Simulation summary

With DFT (PBEsol), we obtain for Hf2ZrMoN4 (space group #156) (at 5 gigapascals) a lattice parameter along the a axis of 3.019 Å, a lattice parameter c of 11.34 Å, a calculated density of 11.14 g/cm3 and a mean nearest-neighbour distance of 2.226 Å.
Calculations on Ni8Ge3Si (space group #44) (at 12 gigapascals) with DFT (PBEsol) yield a lattice parameter along the a axis of 3.887 Å, a b-axis length of 9.772 Å, a lattice parameter c of 6.740 Å, a calculated density of 9.282 g/cm3, a mean nearest-neighbour distance of 2.300 Å and a shortest Ni–neighbor distance in the first coordination shell of 2.216 Å.
Calculations on perovskite KMgF3 (space group Pm-3m) with DFT (PBEsol) yield a lattice parameter along the a axis of 3.986 Å, a calculated density of 3.158 g/cm3, a mean nearest-neighbour distance of 2.158 Å, a shortest Mg–neighbor distance in the first coordination shell of 1.993 Å and a maximum distance from Mg to its first-shell neighbors of 1.993 Å. Experiment gives it a = 3.973 Å (perovskite) and a density of 3.188 g/cm³ (cubic perovskite, 293 K, X-ray density).
With DFT (PBEsol), we obtain for Ba2FeNbO6 (space group #123) ((001)-plane biaxial strain: +0.75%) a lattice parameter along the a axis of 4.023 Å, a lattice parameter c of 8.200 Å, a calculated density of 6.499 g/cm3, a mean nearest-neighbour distance of 2.144 Å, a shortest O–neighbor distance in the first coordination shell of 1.956 Å and a maximum distance from O to its first-shell neighbors of 2.144 Å.
Calculations on BeZnSeTe (space group #156) ((0001)-plane biaxial strain: +3%) with DFT (PBEsol) yield a lattice parameter along the a axis of 4.075 Å, a lattice parameter c of 6.489 Å, a calculated density of 4.999 g/cm3, a mean nearest-neighbour distance of 2.430 Å, a shortest Te–neighbor distance in the first coordination shell of 2.432 Å and a maximum distance from Te to its first-shell neighbors of 2.568 Å.
With DFT (PBE), we obtain for Ga5AlAs6 (space group #156) (-0.8% strain applied along the [1-100] axis) a lattice parameter along the a axis of 4.054 Å, a lattice parameter c of 19.97 Å, a calculated density of 4.796 g/cm3, a mean nearest-neighbour distance of 2.486 Å, a shortest Al–neighbor distance in the first coordination shell of 2.479 Å and a maximum distance from Al to its first-shell neighbors of 2.485 Å.
Calculations on KScHf2O6 (space group #25) with DFT (PBE) yield a lattice parameter along the a axis of 4.064 Å, a b-axis length of 8.268 Å, a lattice parameter c of 4.178 Å, a calculated density of 6.351 g/cm3 and a mean nearest-neighbour distance of 2.106 Å.
Calculations on CoNi2Si6 (space group #71) with DFT (r2SCAN) yield a lattice parameter along the a axis of 3.775 Å, a b-axis length of 5.346 Å, a lattice parameter c of 11.31 Å, a calculated density of 5.017 g/cm3, a mean nearest-neighbour distance of 2.300 Å and a shortest Ni–neighbor distance in the first coordination shell of 2.316 Å.
Calculations on PtMo3Te8 (space group #25) ((010)-plane biaxial strain: +0.75%) with rVV10 yield a lattice parameter along the a axis of 3.638 Å, a b-axis length of 14.04 Å, a lattice parameter c of 6.371 Å, a calculated density of 7.673 g/cm3, a mean nearest-neighbour distance of 2.770 Å and a shortest Mo–neighbor distance in the first coordination shell of 2.757 Å.
With PBE+D3(BJ), we obtain for defect chalcopyrite ZnGa2S4 a lattice parameter along the a axis of 5.264 Å, a lattice parameter c of 10.35 Å, a calculated density of 3.857 g/cm3, a mean nearest-neighbour distance of 2.299 Å and a shortest interatomic distance involving Ga of 2.292 Å. Experiment gives it a = 5.274, c = 10.44 Å (defect chalcopyrite, 298 K, structure assignment uncertain) and a density of 3.8 g/cm³ (thiogallate).
With r2SCAN+rVV10, we obtain for Pb3SeO6 (space group #63) (at 3 gigapascals) a lattice parameter along the a axis of 10.38 Å, a b-axis length of 11.50 Å, a lattice parameter c of 5.798 Å, a calculated density of 7.640 g/cm3, a mean nearest-neighbour distance of 1.952 Å and a shortest Se–neighbor distance in the first coordination shell of 1.636 Å.
With DFT (PBEsol), we obtain for PtCu3 (space group #12) a lattice parameter along the a axis of 8.565 Å, a b-axis length of 2.719 Å, a lattice parameter c of 4.377 Å, a calculated density of 12.89 g/cm3, a mean nearest-neighbour distance of 2.545 Å and a ∠(a, c) of the conventional cell of 102.9 °.